First-principles data

- amorphous Si3N4 film surface with NH2 and NH site densities of 4.3 and 4.3 nm⁻², respectively, tricarbonyl(trimethylenemethane)ruthenium adsorbed on a full inhibitor layer of benzoic acid (bound by PhCOOH + NH2* → C7H5O2* + NH3; 4.3 per nm²), less one molecule per cell,, 1.16 nm² cell, gas at 10 Pa: transition-state theory on optB88-vdW//r2SCAN+rVV10 (remark: not checked against measurements; one patch of a glass that a learned potential made; the slab has a lower form; with estimated vibrations) log10(equilibrium coverage) of the molecularly adsorbed species at 250 °C, as a fraction of sites and with reactions neglected -7.2
- a-SiO2 slab with 4.1 surface OH per nm², bis(acetylacetonato)dicarbonylruthenium adsorbed on a full inhibitor layer of (dimethylamino)trimethylsilane (bound by SiMe3(NMe2) + H* → SiC3H9* + C2H7N; 2.8 per nm²), less one molecule per cell,, 1.45 nm² cell, gas at 10 Pa: transition-state theory on HSE06-D3(BJ)//r2SCAN+rVV10 (remark: not checked against measurements; crowded by its periodic images; one patch of a glass that a learned potential made; the slab has a lower form; with estimated vibrations) log10(equilibrium coverage) of the molecularly adsorbed species at 250 °C, as a fraction of sites and with reactions neglected -8.2
- clean tungsten (110) surface, tetrakis(dimethylamido)hafnium adsorbed on a full inhibitor layer of diethyl sulfide (bound by Et2S → C2H5S* + C2H5*; 2.7 per nm²), 1.48 nm² cell, gas at 10 Pa: transition-state theory on r2SCAN+rVV10 (remark: not checked against measurements; with estimated vibrations) log10(equilibrium coverage) of the molecularly adsorbed species at 250 °C, as a fraction of sites and with reactions neglected -8.7
- clean ruthenium (0001) surface, tricarbonyl(trimethylenemethane)ruthenium adsorbed on a full inhibitor layer of benzotriazole (bound by benzotriazole → C6H5N3*; 1.9 per nm²), less one molecule per cell,, 1.57 nm² cell, gas at 10 Pa: transition-state theory on optB88-vdW//r2SCAN+rVV10 (remark: not checked against measurements; with estimated vibrations) log10(equilibrium coverage) of the molecularly adsorbed species at 250 °C, as a fraction of sites and with reactions neglected 0.0